Simulation summary

Formula	Case	Functional	Remark	Result
bare GaN (10$\bar{1}$0) substrate	Ru atom (in O4Ru; bonded to 4 O, and to N of the surface) of reacted RuO4 (split into O3Ru (on Ga and N) and O (on Ga)), coverage = 1.01/nm2	HSE06 ΔSCF on r2SCAN+rVV10 geometries	not checked against measurements; other products may be lower; less sure, as electrons probably drifted into a level that the hole pulls down; less sure for a transition metal in a compound	XPS chemical shift of Ru 3d5/2 vs. Ru bonded to 4 O in RuO$_4$(g) -6.59 eV
hydroxylated m-HfO$_2$($\bar{1}$11) slab with 2.3 singly coordinated and 2.3 bridge-bonded OH groups per nm² of surface	Ru atom (bonded to 8 C) of intact adsorbed RuCpEt(CO)2, coverage = 0.76/nm2	HSE06 ΔSCF on r2SCAN+rVV10 geometries	not checked against measurements; less sure for a transition metal in a compound	core-level Ru 3d5/2 binding-energy shift (relative to Ru bonded to 8 C in gaseous RuCpEt(CO)2) 0.02 eV